## Sc3TiN4 [Cmmm, orthorhombic], neutral Sc vacancy (site 1 of 2), 32-atom host supercell
r2SCAN meta-GGA results
DOS within ~0.4 eV of E_F: 0.109 states/eV per atom

## HfZr2Sc3CoBi2 [Amm2, orthorhombic]
HSE06 hybrid DFT results
DOS within ~0.4 eV of E_F: 0.572 states/eV per atom
enthalpy of mixing ΔH_mix from the Amm2 end members Hf4Zr2CoBi2 and Zr2Sc4CoBi2: 35.26 meV per atom

## CaIrPtSi2 [P4/nmm, tetragonal], neutral Pt antisite on the Ir site, 30-atom host supercell
r²SCAN+D3(BJ)+SOC results
DOS within ~0.4 eV of E_F: 0.336 states/eV per atom

## BaSr2Ag3O6 [C2/m, monoclinic]
AM05 results
DOS within ~0.4 eV of E_F: 0.191 states/eV per atom

## Ru2Co2Cu4Al7Cd [I4mm], close pair
DFT (PBEsol) results
DOS within ~0.4 eV of E_F: 0.345 states/eV per atom

## MgTaIr2 [P4/mmm, tetragonal]
SCAN results
DOS within ~0.4 eV of E_F: 0.496 states/eV per atom

## BaMgAgGe2 [I-4m2, tetragonal]
HSE12s results
DOS within ~0.4 eV of E_F: 0.240 states/eV per atom

## Ba2CuGa7 [Cmm2, orthorhombic], In substitutional on Ga (site 2 of 5), sublattice concentration 1/21
HSE12s results
remark: doubtful
DOS within ~0.4 eV of E_F: 0.302 states/eV per atom

## Co3PtAl4 [P4/mmm, tetragonal]
BEEF-vdW results
DOS within ~0.4 eV of E_F: 0.486 states/eV per atom

## Y2Pt4NiGa3 [C222]
TASK results
DOS within ~0.4 eV of E_F: 0.468 states/eV per atom

## Y3RhSi3 [P-1, triclinic], neutral interstitial Y, 28-atom host supercell
HSE03 results
DOS within ~0.4 eV of E_F: 0.433 states/eV per atom

## La3Au8In3 [C2/m, monoclinic], neutral In antisite on the La site (18-fold site), 28-atom host supercell
r2SCAN meta-GGA results
DOS within ~0.4 eV of E_F: 0.457 states/eV per atom

## Hf2ZrTiN4 [R-3m, rhombohedral], Mo substitutional on Hf, sublattice concentration 1/8
HSE06 hybrid DFT results
DOS within ~0.4 eV of E_F: 0.271 states/eV per atom

## CaCu2Zn9 [P6/mmm, hexagonal]
r2SCAN meta-GGA results
DOS within ~0.4 eV of E_F: 0.240 states/eV per atom

## ScPd2Ag [P4/mmm, tetragonal]
LDA (VWN) results
DOS within ~0.4 eV of E_F: 0.569 states/eV per atom

## BaRh2GaAs [I4mm, tetragonal], Al substitutional on Ga, sublattice concentration 1/5
HSE06 hybrid DFT results
DOS within ~0.4 eV of E_F: 0.236 states/eV per atom